1. LaTe3 (Cmcm): rVV10 ΔEf -1.05 eV/atom